Calculated properties

- Pb3SnO6 [R-3], (11-20) slab, thickness t = 5.9 Å: DFT (PBEsol) theoretical bandgap 1.1 eV
- ordered Mg0.5Zn0.5S [Pmn21], (100) slab, thickness t = 11.7 Å: HSE03 theoretical bandgap 3.8 eV
- BaCuSbSe3 [P21/m], (010) surface, 6.2 Å film: HISS theoretical bandgap 1.5 eV
- HfPdNiAl [P-3m1], (10-10) slab, thickness t = 10.8 Å: HSE06 hybrid DFT theoretical bandgap 0.0 eV
- Cs2PbZn2S4 [C2/m]: SG4 theoretical bandgap 1.6 eV
- Y4CSn2 [I4/mmm], (100) surface, 9.5 Å film: HSE06 hybrid DFT theoretical bandgap 0.0 eV
- Mg4MoW3N8 [Imm2]: GW (G0W0 from r2SCAN) theoretical bandgap 1.4 eV
- K2O [P-3m1]: optB86b-vdW theoretical bandgap 0.3 eV
- Mg5LaAg4 [P4/mmm], (101) surface, 9.7 Å film: r2SCAN meta-GGA theoretical bandgap 0.0 eV
- BSe [R-3m], atomically thin sheet, 4-layer: HSE12 theoretical bandgap 3.2 eV
- zinc-blende BeSe [F-43m]: WC theoretical bandgap 2.5 eV [experiment: band gap = 4.0 eV]
- Rh2AgZn3 [Cmmm], (010) surface, 6.3 Å film: DFT (PBEsol) theoretical bandgap 0.0 eV